Task: estimate the HSE03 result for Hf4C2SiGe (11-20) (No. 187) (film thickness 6.5 Å) (remark: doubtful: the cell's symmetry or starting geometry may have kept it from a lower structure).
Answer: mean density of states in a window of roughly ±0.2 eV centred on E_F 0.518 states/eV per atom

Task: estimate the rSCAN result for Se substituting for In in delafossite AgInO2 (R-3m) (1 in 7) (remark: doubtful: it includes the strain energy of another functional's geometry).
Answer: ΔE_sub 5.0 eV

Q: What does PET-OMat-S+D3(BJ) (machine-learned potential) give for a Na-on-Li substitution (NaLi) (site 2 of 3) in lithium tantalum oxide (Li7TaO6) (No. 146) (1 in every 14 substituted)?
A: The ΔE_sub is 1.5 eV.

Q: What does LDA give for a Zn-on-Ga substitution (ZnGa) in potassium lithium gallium fluoride (K2LiGaF6) (No. 225) (1 in every 4 substituted)?
A: The total magnetization of the cell is 1 μB and the highest spin moment of any atom is 0.216 μB.

Task: estimate the HISS result for the (100) surface of Cd3Hg2S4Te (Imm2) (8.5 Å film).
Answer: CBM depth below vacuum 4.2 eV

Q: What does PBEsol give for the (100) surface of CoPt2 intermetallic (No. 139) (film thickness 5.4 Å)?
A: The surface energy is 2.3 J/m2.

Q: What does HSEsol give for the (100) surface of hafnium zirconium niobium nitride (Hf2ZrNbN4) (No. 119) (film thickness 4.5 Å) (remark: doubtful: it includes the strain energy of another functional's geometry)?
A: The surface energy is 1.7 J/m2.

Task: estimate the LDA result for the (11-20) surface of Sc2O (P-3m1) (6.4 Å film) (remark: doubtful: it includes the strain energy of another functional's geometry).
Answer: surface energy 1.6 J/m2

Task: estimate the AM05 result for a slab cut parallel to the (100) plane of RuRh3 intermetallic (~8 Å thick, outermost Ru replaced by Fe).
Answer: work function 4.7 eV

Task: estimate the optB86b-vdW result for the (11-20) surface of BaPdAgZn (R3m) (11.2 Å film).
Answer: mean density of states in a window of roughly ±0.2 eV centred on E_F 0.478 states/eV per atom

Task: estimate the HISS result for a Bi-on-Sn substitution (BiSn) in Ba4CaAl5Sn intermetallic (No. 187) (1 in every 4 substituted).
Answer: mean density of states in a window of roughly ±0.4 eV centred on E_F 0.207 states/eV per atom

Q: What does PBEsol give for CsLaTeS (No. 1)?
A: The formation energy from the elements is -1.7 eV/atom.

Task: estimate the rMS-RPBEl result for the (101) surface of barium nickel silicide (BaNiSi) (No. 129) (film thickness 11.1 Å).
Answer: work function 2.9 eV

Task: estimate the r2SCAN+SOC result for a neutral Au antisite on the Ga site (AuGa) in ScAuGa intermetallic (No. 187) (36-atom supercell) (remark: doubtful).
Answer: mean density of states in a window of roughly ±0.4 eV centred on E_F 0.413 states/eV per atom

Task: estimate the r²SCAN result for tantalum molybdenum carbide (Ta4MoC4) (No. 87).
Answer: mean density of states in a window of roughly ±0.2 eV centred on E_F 0.241 states/eV per atom

Task: estimate the HSE06 result for a neutral Se vacancy in FeTeSe (P2/m) (24-atom cell) (remark: doubtful: the k-points may have missed a band edge, or a crossing of bands).
Answer: calculated largest E_g near the Fermi energy 0.340 eV and calculated gap between the highest occupied and lowest unoccupied levels 0.340 eV

Task: estimate the vdW-DF2 result for barium strontium tin oxide (BaSrSn4O6) (No. 38).
Answer: formation energy from the elements -2.1 eV/atom

Q: What does r²SCAN give for a neutral Cu interstitial (Cu_i) in Ga6Al2N5P3 (No. 8) (32-site supercell, all Δμ = 0 relative to the elemental phases)?
A: The E_form is 2.9 eV.

Q: What does r²SCAN give for the (010) surface of Co2PtNi3 intermetallic (No. 38) (film thickness 6.4 Å)?
A: The electron spin polarization in an energy window around E_F is -71.49 % and the highest spin moment of any atom is 2.204 μB.

Task: estimate the PET-MAD-S 1.6 (machine-learned potential) result for a neutral P vacancy (5-fold site) in Sc2Ru12P7 (P-6) (42-atom cell, from the pure elements).
Answer: E_form 4.5 eV

Task: estimate the r²SCAN result for ordered Rb0.5Li0.5Cl (No. 129).
Answer: calculated largest E_g near the Fermi energy 5.647 eV and calculated gap between the highest occupied and lowest unoccupied levels 5.647 eV

Task: estimate the MACE-MPA-0 (machine-learned potential) result for MnCo5Ga6 (Immm).
Answer: formation energy from the elements -0.3 eV/atom

Task: estimate the r²SCAN result for a Zn-on-Al substitution (ZnAl) (site 1 of 2) in aluminum hydride (AlH3) (No. 63) (1 in every 18 substituted).
Answer: total magnetization of the cell 1 μB and highest spin moment of any atom 0.117 μB

Task: estimate the PBEsol result for the (010) surface of PdIn2 intermetallic (No. 70) (film thickness 9.8 Å).
Answer: surface energy 0.9 J/m2